Relaxed structures from a DFT study of the O vacancy at the threading edge (a-type) dislocation in ZnO (P63mc)

They can include metastable forms and reference structures, such as a clean host or a free molecule. Learned potentials proposed many of the starting structures, and made any amorphous part.

The defect in the dipole's cell (O339Zn340, charge +2), relaxed in r2SCAN:
679
Lattice="27.3351 0 0 1.646 28.0585 -0.0001 0 0 10.4225" pbc="T T T"
Zn 19.647 0.179 0.003
Zn 16.272 0.261 0.004
Zn 21.307 14.04 0.001
Zn 19.81 16.932 0.018
Zn 22.739 17.047 0.001
Zn 25.728 17.351 0.009
Zn 13.839 17.531 0.004
Zn 15.522 20.339 0.033
Zn 27.041 20.363 0.003
Zn 12.416 20.463 0.011
Zn 24.865 22.928 0.011
Zn 28.285 23.13 0.001
Zn 14.269 23.15 0.024
Zn 10.966 23.257 0.002
Zn 19.615 25.517 0.033
Zn 23 25.522 0.017
Zn 26.453 25.69 0.002
Zn 16.131 25.767 0.021
Zn 12.72 25.924 0.005
Zn 18.634 20.104 0.068
Zn 23.968 20.173 0.069
Zn 21.403 22.736 0.089
Zn 17.441 23.076 0.164
O 24.508 8.475 1.947
O 15.005 8.614 1.948
O 27.641 8.656 1.941
O 11.959 8.835 1.938
O 3.336 8.902 1.927
O 9.104 9.206 1.922
O 6.17 9.283 1.906
O 25.925 11.46 1.945
O 1.593 11.724 1.938
O 13.685 11.676 1.945
O 4.549 12.018 1.922
O 10.731 11.955 1.93
O 7.661 12.12 1.927
O 12.292 14.749 1.947
O 2.981 14.795 1.941
O 6.08 14.926 1.939
O 9.222 14.909 1.941
O 19.645 0.134 1.993
O 16.273 0.21 1.996
O 23.025 0.173 1.986
O 26.472 0.332 1.975
O 12.846 0.412 1.988
O 2.592 0.524 1.972
O 9.415 0.621 1.984
O 6.019 0.659 1.978
O 17.971 2.888 1.975
O 21.334 2.862 1.971
O 24.72 2.928 1.967
O 14.59 3.003 1.974
O 0.819 3.085 1.963
O 11.161 3.219 1.975
O 4.275 3.304 1.969
O 7.715 3.452 1.985
O 19.672 5.607 1.96
O 23.003 5.618 1.957
O 16.341 5.681 1.96
O 26.358 5.715 1.953
O 12.981 5.838 1.96
O 2.425 5.904 1.952
O 9.545 6.123 1.968
O 5.895 6.226 1.969
O 21.324 8.407 1.951
O 18.14 8.456 1.951
O 19.759 11.256 1.952
O 22.865 11.267 1.95
O 16.692 11.425 1.951
O 21.304 14.053 1.954
O 18.271 14.21 1.956
O 24.327 14.245 1.952
O 15.292 14.524 1.958
O 27.311 14.557 1.955
O 19.845 16.964 1.981
O 22.739 17.006 1.965
O 16.917 17.366 1.972
O 25.679 17.385 1.98
O 1.383 17.59 1.959
O 13.883 17.561 1.97
O 4.492 17.719 1.951
O 10.797 17.701 1.957
O 7.649 17.757 1.951
O 18.8 20.151 2.028
O 23.797 20.156 2.037
O 15.608 20.358 1.998
O 26.986 20.363 1.972
O 2.822 20.475 1.963
O 6.036 20.539 1.96
O 9.259 20.536 1.964
O 12.459 20.469 1.978
O 24.83 22.888 2.007
O 14.35 23.118 2.006
O 28.27 23.103 1.983
O 4.31 23.228 1.971
O 10.993 23.239 1.983
O 7.655 23.275 1.972
O 19.609 25.461 2.028
O 22.978 25.457 2.014
O 26.438 25.646 1.991
O 16.175 25.675 2.008
O 2.555 25.837 1.977
O 12.742 25.889 1.993
O 5.969 25.965 1.974
O 9.353 25.983 1.98
O 21.31 22.609 2.09
O 17.762 22.886 2.051
Zn 19.648 2.033 2.596
Zn 16.253 2.114 2.596
Zn 23.044 2.071 2.591
Zn 26.476 2.222 2.586
Zn 12.825 2.313 2.593
Zn 2.596 2.414 2.584
Zn 9.386 2.523 2.59
Zn 6.024 2.558 2.587
Zn 21.341 4.743 2.586
Zn 17.989 4.769 2.587
Zn 24.704 4.808 2.582
Zn 14.626 4.886 2.584
Zn 0.766 4.962 2.577
Zn 11.208 5.1 2.584
Zn 4.216 5.181 2.582
Zn 7.708 5.361 2.586
Zn 16.523 7.54 2.588
Zn 19.718 7.472 2.589
Zn 22.937 7.482 2.586
Zn 26.133 7.569 2.582
Zn 1.915 7.719 2.575
Zn 13.401 7.671 2.582
Zn 4.909 7.923 2.571
Zn 10.379 7.858 2.578
Zn 18.169 10.303 2.593
Zn 21.316 10.253 2.593
Zn 24.462 10.322 2.589
Zn 15.094 10.465 2.586
Zn 27.527 10.505 2.58
Zn 3.19 10.748 2.566
Zn 12.094 10.687 2.573
Zn 9.145 11.039 2.584
Zn 6.13 11.105 2.577
Zn 19.735 13.08 2.605
Zn 22.883 13.091 2.603
Zn 16.663 13.262 2.593
Zn 25.939 13.299 2.587
Zn 13.692 13.528 2.582
Zn 1.582 13.574 2.578
Zn 10.697 13.795 2.583
Zn 4.576 13.853 2.579
Zn 7.644 13.952 2.586
Zn 21.312 15.838 2.623
Zn 18.201 16.02 2.596
Zn 24.381 16.056 2.595
Zn 15.295 16.372 2.603
Zn 27.307 16.405 2.601
Zn 2.992 16.64 2.588
Zn 12.277 16.594 2.594
Zn 6.083 16.772 2.588
Zn 9.2 16.754 2.59
Zn 17.022 19.212 2.608
Zn 25.57 19.237 2.607
Zn 1.293 19.444 2.595
Zn 13.968 19.41 2.613
Zn 4.452 19.575 2.589
Zn 7.645 19.613 2.59
Zn 10.829 19.555 2.597
Zn 26.623 22.205 2.606
Zn 2.662 22.337 2.591
Zn 12.623 22.327 2.612
Zn 5.994 22.404 2.59
Zn 9.308 22.4 2.596
Zn 21.3 24.592 2.636
Zn 24.766 24.787 2.609
Zn 14.393 25.004 2.622
Zn 28.219 24.983 2.599
Zn 4.295 25.106 2.592
Zn 11.015 25.116 2.604
Zn 7.662 25.15 2.595
Zn 19.592 27.391 2.614
Zn 22.992 27.377 2.609
Zn 26.438 27.543 2.597
Zn 16.154 27.587 2.613
Zn 2.558 27.725 2.59
Zn 12.722 27.784 2.602
Zn 5.981 27.852 2.589
Zn 9.349 27.87 2.596
Zn 7.61 8.368 2.749
Zn 19.729 18.667 2.712
Zn 22.858 18.693 2.737
Zn 19.455 21.956 2.654
Zn 23.184 21.97 2.665
Zn 15.956 22.179 2.679
Zn 17.837 24.812 2.662
O 26.124 7.579 4.546
O 1.904 7.72 4.536
O 13.406 7.673 4.546
O 4.886 7.918 4.524
O 10.383 7.853 4.537
O 27.529 10.502 4.544
O 3.194 10.749 4.532
O 12.084 10.682 4.541
O 9.121 10.981 4.534
O 6.148 11.059 4.523
O 1.594 13.567 4.547
O 4.592 13.834 4.538
O 10.679 13.771 4.545
O 7.643 13.928 4.539
O 19.646 2.045 4.584
O 16.255 2.124 4.585
O 23.04 2.088 4.579
O 26.472 2.243 4.572
O 12.829 2.322 4.583
O 2.594 2.431 4.573
O 9.395 2.519 4.584
O 6.023 2.555 4.58
O 17.992 4.783 4.568
O 21.339 4.76 4.566
O 24.698 4.827 4.562
O 14.631 4.9 4.568
O 0.761 4.98 4.56
O 11.212 5.111 4.572
O 4.221 5.197 4.569
O 7.721 5.319 4.587
O 16.529 7.548 4.554
O 19.718 7.486 4.556
O 22.932 7.497 4.553
O 7.591 8.051 4.587
O 18.169 10.316 4.556
O 21.314 10.273 4.556
O 24.458 10.334 4.552
O 15.09 10.463 4.55
O 19.734 13.112 4.564
O 22.882 13.121 4.562
O 16.657 13.269 4.556
O 25.946 13.301 4.552
O 13.677 13.518 4.552
O 21.312 15.9 4.567
O 18.209 16.056 4.553
O 24.379 16.085 4.555
O 15.287 16.362 4.573
O 27.314 16.395 4.569
O 3.003 16.628 4.554
O 12.267 16.582 4.562
O 9.196 16.741 4.554
O 6.088 16.76 4.551
O 19.885 18.806 4.603
O 22.707 18.823 4.626
O 17.031 19.19 4.57
O 25.559 19.214 4.571
O 1.294 19.431 4.57
O 13.976 19.4 4.585
O 10.833 19.548 4.571
O 4.453 19.569 4.563
O 7.647 19.609 4.563
O 26.602 22.184 4.605
O 2.651 22.337 4.581
O 12.647 22.325 4.6
O 5.993 22.408 4.575
O 9.318 22.403 4.58
O 21.294 24.584 4.636
O 17.843 24.785 4.648
O 24.752 24.792 4.606
O 14.411 25 4.611
O 28.205 24.99 4.59
O 4.289 25.116 4.58
O 11.027 25.12 4.591
O 7.665 25.158 4.581
O 19.589 27.391 4.61
O 22.989 27.385 4.603
O 16.159 27.588 4.604
O 26.431 27.56 4.588
O 2.552 27.741 4.58
O 12.731 27.787 4.593
O 5.979 27.862 4.579
O 9.353 27.875 4.584
O 19.457 21.901 4.668
O 23.154 21.914 4.669
O 16.016 22.171 4.659
Zn 2.45 5.914 5.149
Zn 9.508 6.144 5.14
Zn 5.955 6.282 5.124
Zn 19.648 0.178 5.215
Zn 23.034 0.216 5.205
Zn 16.269 0.253 5.214
Zn 12.835 0.448 5.206
Zn 26.48 0.371 5.196
Zn 2.596 0.554 5.192
Zn 9.409 0.638 5.199
Zn 6.016 0.674 5.193
Zn 17.969 2.919 5.197
Zn 21.337 2.894 5.195
Zn 14.585 3.033 5.192
Zn 24.726 2.959 5.187
Zn 0.826 3.114 5.181
Zn 11.153 3.244 5.185
Zn 4.282 3.332 5.178
Zn 7.712 3.439 5.184
Zn 19.671 5.622 5.185
Zn 23.007 5.633 5.181
Zn 16.335 5.693 5.18
Zn 26.369 5.726 5.169
Zn 12.964 5.847 5.163
Zn 21.324 8.408 5.19
Zn 18.139 8.454 5.19
Zn 24.51 8.47 5.185
Zn 15.003 8.602 5.184
Zn 27.641 8.641 5.178
Zn 11.96 8.823 5.177
Zn 3.322 8.895 5.17
Zn 6.168 9.244 5.176
Zn 9.075 9.153 5.19
Zn 19.753 11.249 5.203
Zn 22.871 11.258 5.2
Zn 16.676 11.407 5.194
Zn 25.94 11.44 5.19
Zn 1.605 11.704 5.179
Zn 13.668 11.653 5.184
Zn 10.708 11.924 5.18
Zn 4.563 11.993 5.174
Zn 7.657 12.097 5.185
Zn 21.305 14.043 5.226
Zn 18.241 14.194 5.209
Zn 24.362 14.222 5.209
Zn 15.255 14.49 5.197
Zn 27.345 14.526 5.193
Zn 12.261 14.722 5.193
Zn 3.006 14.773 5.187
Zn 6.087 14.912 5.188
Zn 9.208 14.892 5.191
Zn 19.798 16.91 5.22
Zn 16.857 17.327 5.231
Zn 25.74 17.353 5.223
Zn 13.842 17.535 5.214
Zn 1.422 17.572 5.205
Zn 4.508 17.711 5.197
Zn 10.776 17.689 5.204
Zn 7.646 17.751 5.197
Zn 18.57 20.181 5.228
Zn 24.024 20.199 5.245
Zn 15.559 20.326 5.246
Zn 27.04 20.354 5.224
Zn 2.844 20.478 5.205
Zn 6.041 20.543 5.201
Zn 9.251 20.538 5.205
Zn 12.435 20.464 5.218
Zn 14.332 23.139 5.245
Zn 28.283 23.127 5.216
Zn 4.315 23.247 5.203
Zn 7.654 23.289 5.203
Zn 10.986 23.253 5.214
Zn 19.615 25.521 5.249
Zn 22.992 25.512 5.234
Zn 16.155 25.721 5.242
Zn 26.451 25.691 5.215
Zn 2.561 25.868 5.203
Zn 12.732 25.914 5.217
Zn 5.97 25.987 5.199
Zn 9.348 26.002 5.204
Zn 22.8 16.932 5.255
Zn 21.319 22.707 5.257
Zn 17.769 22.934 5.293
Zn 24.867 22.948 5.252
Zn 21.287 19.625 5.6
O 11.958 8.833 7.149
O 3.336 8.9 7.138
O 9.104 9.204 7.133
O 6.17 9.281 7.117
O 1.596 11.719 7.148
O 4.55 12.015 7.132
O 10.73 11.952 7.141
O 7.66 12.118 7.138
O 6.081 14.925 7.149
O 19.645 0.144 7.205
O 16.274 0.218 7.206
O 23.028 0.181 7.196
O 26.473 0.336 7.186
O 12.845 0.415 7.198
O 2.592 0.524 7.183
O 9.415 0.621 7.195
O 6.019 0.66 7.189
O 17.971 2.893 7.185
O 21.335 2.867 7.182
O 24.722 2.931 7.177
O 14.59 3.006 7.185
O 0.82 3.086 7.174
O 11.16 3.22 7.185
O 4.276 3.303 7.18
O 7.715 3.452 7.196
O 19.672 5.61 7.171
O 23.003 5.621 7.168
O 16.341 5.683 7.171
O 26.359 5.716 7.164
O 12.98 5.838 7.17
O 2.425 5.904 7.163
O 9.544 6.122 7.179
O 5.896 6.225 7.18
O 21.324 8.411 7.162
O 18.14 8.459 7.163
O 24.508 8.478 7.158
O 15.004 8.612 7.159
O 27.642 8.654 7.152
O 19.759 11.262 7.163
O 22.865 11.273 7.161
O 16.688 11.419 7.16
O 25.928 11.456 7.158
O 13.682 11.671 7.155
O 21.305 14.072 7.173
O 18.256 14.203 7.166
O 24.342 14.244 7.168
O 15.281 14.512 7.168
O 27.321 14.546 7.164
O 12.286 14.745 7.158
O 2.986 14.791 7.151
O 9.22 14.907 7.152
O 19.801 16.909 7.152
O 22.783 16.967 7.19
O 16.884 17.35 7.201
O 25.709 17.371 7.192
O 1.401 17.584 7.17
O 13.864 17.555 7.179
O 4.498 17.719 7.161
O 10.788 17.7 7.168
O 7.648 17.757 7.161
O 18.56 20.15 7.179
O 24.014 20.173 7.197
O 15.549 20.347 7.207
O 27.04 20.357 7.187
O 2.843 20.478 7.171
O 6.041 20.541 7.169
O 9.253 20.539 7.173
O 12.435 20.469 7.184
O 21.331 22.677 7.242
O 24.844 22.911 7.23
O 14.353 23.119 7.223
O 28.273 23.105 7.195
O 4.312 23.231 7.183
O 10.993 23.24 7.193
O 7.656 23.277 7.182
O 19.615 25.481 7.244
O 22.984 25.477 7.228
O 16.177 25.679 7.232
O 26.439 25.654 7.203
O 2.554 25.838 7.188
O 12.744 25.889 7.205
O 5.969 25.966 7.186
O 9.353 25.984 7.191
O 17.809 22.883 7.286
O 21.266 19.816 7.449
Zn 19.648 2.04 7.807
Zn 16.254 2.119 7.807
Zn 23.045 2.076 7.802
Zn 26.477 2.225 7.797
Zn 12.825 2.314 7.802
Zn 2.596 2.415 7.795
Zn 9.386 2.523 7.8
Zn 6.024 2.558 7.798
Zn 21.341 4.746 7.797
Zn 17.99 4.773 7.798
Zn 24.704 4.811 7.793
Zn 14.626 4.888 7.795
Zn 0.766 4.963 7.788
Zn 11.208 5.1 7.794
Zn 4.216 5.18 7.793
Zn 7.708 5.36 7.797
Zn 16.524 7.542 7.799
Zn 19.719 7.475 7.8
Zn 22.937 7.485 7.797
Zn 26.132 7.571 7.793
Zn 1.915 7.718 7.787
Zn 13.4 7.67 7.794
Zn 4.909 7.921 7.783
Zn 10.378 7.856 7.79
Zn 18.171 10.306 7.804
Zn 21.317 10.259 7.804
Zn 24.459 10.325 7.801
Zn 15.092 10.461 7.798
Zn 27.529 10.502 7.792
Zn 3.192 10.745 7.777
Zn 12.091 10.684 7.785
Zn 9.144 11.037 7.795
Zn 6.131 11.102 7.788
Zn 19.735 13.092 7.811
Zn 22.882 13.103 7.811
Zn 16.655 13.255 7.805
Zn 25.947 13.293 7.804
Zn 13.682 13.521 7.795
Zn 1.589 13.568 7.789
Zn 4.58 13.849 7.791
Zn 10.692 13.791 7.794
Zn 7.644 13.95 7.797
Zn 21.301 15.874 7.849
Zn 18.186 16.012 7.835
Zn 24.404 16.053 7.842
Zn 15.27 16.357 7.815
Zn 27.328 16.392 7.808
Zn 3.005 16.634 7.801
Zn 12.263 16.588 7.806
Zn 6.086 16.769 7.8
Zn 9.196 16.75 7.802
Zn 19.659 18.676 7.815
Zn 1.328 19.436 7.812
Zn 13.932 19.403 7.826
Zn 4.464 19.574 7.802
Zn 7.644 19.612 7.802
Zn 10.815 19.553 7.809
Zn 19.504 21.852 7.773
Zn 23.18 21.917 7.79
Zn 16.002 22.175 7.803
Zn 26.621 22.191 7.806
Zn 2.662 22.337 7.801
Zn 12.629 22.324 7.811
Zn 5.995 22.406 7.8
Zn 9.309 22.402 7.804
Zn 21.304 24.59 7.842
Zn 17.846 24.788 7.837
Zn 24.764 24.797 7.829
Zn 14.397 25.002 7.829
Zn 28.217 24.984 7.809
Zn 4.295 25.108 7.802
Zn 11.017 25.116 7.813
Zn 7.662 25.152 7.805
Zn 19.591 27.398 7.826
Zn 22.993 27.388 7.818
Zn 26.438 27.548 7.809
Zn 16.156 27.591 7.813
Zn 2.558 27.726 7.801
Zn 12.723 27.785 7.81
Zn 5.981 27.853 7.8
Zn 9.35 27.87 7.806
Zn 22.891 18.74 7.853
Zn 16.957 19.201 7.867
Zn 25.63 19.221 7.856
Zn 7.61 8.365 7.96
Zn 21.196 20.098 9.536
O 1.903 7.722 9.748
O 4.885 7.918 9.735
O 10.382 7.854 9.748
O 3.192 10.75 9.744
O 9.12 10.982 9.745
O 6.147 11.059 9.735
O 4.59 13.834 9.749
O 19.646 2.045 9.796
O 16.257 2.129 9.797
O 23.041 2.09 9.79
O 26.472 2.244 9.784
O 12.828 2.331 9.793
O 2.594 2.432 9.785
O 9.393 2.522 9.795
O 6.022 2.556 9.792
O 17.993 4.785 9.78
O 21.339 4.76 9.778
O 24.699 4.828 9.774
O 14.631 4.902 9.779
O 0.761 4.981 9.771
O 11.211 5.114 9.783
O 4.221 5.198 9.78
O 7.72 5.32 9.798
O 16.528 7.548 9.765
O 19.719 7.486 9.767
O 22.933 7.496 9.764
O 26.124 7.58 9.757
O 13.405 7.673 9.757
O 7.591 8.052 9.799
O 18.168 10.313 9.767
O 21.316 10.269 9.767
O 24.459 10.333 9.763
O 15.089 10.461 9.762
O 27.525 10.507 9.757
O 12.084 10.683 9.753
O 19.735 13.102 9.771
O 22.883 13.115 9.77
O 16.653 13.262 9.77
O 25.933 13.313 9.769
O 13.678 13.519 9.766
O 1.589 13.568 9.759
O 10.677 13.77 9.756
O 7.641 13.927 9.751
O 21.31 15.892 9.795
O 18.212 16.038 9.792
O 24.333 16.116 9.8
O 15.286 16.365 9.787
O 27.303 16.395 9.78
O 2.998 16.627 9.768
O 12.263 16.579 9.775
O 9.192 16.739 9.766
O 6.084 16.759 9.763
O 19.798 18.718 9.766
O 22.665 18.894 9.815
O 17.014 19.226 9.845
O 25.544 19.223 9.832
O 1.292 19.429 9.788
O 13.954 19.396 9.802
O 10.821 19.544 9.784
O 4.451 19.567 9.776
O 7.641 19.606 9.776
O 19.895 21.573 9.766
O 23.169 21.899 9.833
O 15.937 22.17 9.818
O 26.612 22.189 9.81
O 2.652 22.336 9.792
O 12.614 22.319 9.803
O 5.99 22.407 9.785
O 9.306 22.401 9.789
O 17.834 24.792 9.849
O 24.754 24.789 9.828
O 14.403 25.008 9.825
O 28.208 24.993 9.801
O 4.289 25.117 9.791
O 11.021 25.123 9.802
O 7.662 25.159 9.792
O 19.586 27.389 9.826
O 22.99 27.393 9.815
O 16.157 27.613 9.809
O 26.432 27.56 9.8
O 2.553 27.743 9.791
O 12.729 27.793 9.803
O 5.978 27.863 9.79
O 9.352 27.878 9.795
O 21.299 24.587 9.863
Zn 5.954 6.283 10.336
Zn 23.036 0.22 10.417
Zn 26.48 0.372 10.408
Zn 12.828 0.461 10.418
Zn 2.596 0.556 10.403
Zn 9.405 0.642 10.41
Zn 6.015 0.676 10.405
Zn 17.971 2.922 10.409
Zn 21.338 2.894 10.406
Zn 14.585 3.036 10.403
Zn 24.727 2.96 10.399
Zn 0.826 3.115 10.393
Zn 11.15 3.249 10.397
Zn 4.282 3.333 10.39
Zn 7.71 3.441 10.396
Zn 19.672 5.622 10.397
Zn 23.008 5.632 10.393
Zn 16.335 5.693 10.391
Zn 26.369 5.726 10.381
Zn 12.963 5.848 10.375
Zn 2.45 5.915 10.36
Zn 9.507 6.146 10.352
Zn 21.325 8.406 10.401
Zn 18.139 8.451 10.401
Zn 24.511 8.47 10.396
Zn 15.002 8.601 10.396
Zn 27.639 8.644 10.389
Zn 11.96 8.823 10.389
Zn 3.321 8.895 10.382
Zn 6.168 9.244 10.388
Zn 9.074 9.153 10.402
Zn 19.755 11.244 10.412
Zn 22.871 11.257 10.41
Zn 16.675 11.402 10.407
Zn 25.935 11.448 10.4
Zn 1.603 11.704 10.391
Zn 13.668 11.653 10.396
Zn 10.707 11.923 10.392
Zn 4.562 11.993 10.386
Zn 7.656 12.096 10.397
Zn 18.243 14.179 10.418
Zn 24.343 14.244 10.412
Zn 15.258 14.491 10.408
Zn 27.341 14.526 10.407
Zn 12.26 14.72 10.405
Zn 3.004 14.772 10.4
Zn 6.085 14.911 10.4
Zn 9.207 14.89 10.403
Zn 16.867 17.331 10.418
Zn 1.415 17.569 10.417
Zn 4.505 17.71 10.41
Zn 7.643 17.749 10.41
Zn 10.771 17.686 10.416
Zn 2.843 20.479 10.419
Zn 6.038 20.543 10.414
Zn 9.242 20.538 10.418
Zn 4.313 23.248 10.414
Zn 7.647 23.291 10.414
Zn 2.562 25.87 10.414
Zn 5.968 25.988 10.41
Zn 9.344 26.006 10.415
